Computed values

Within HSE06, a Co_i center in zincblende GaAs [No. 216] (charge +1, spin 1, about Td symmetry, nucleus: Co with 4 Ga at 2.57 Å and 6 As at 2.83 Å, part of the defect and with the most spin) (remark: not checked against measurements) is found to have a quadrupole coupling eQVzz/h of ⁵⁹Co of 0.00 MHz.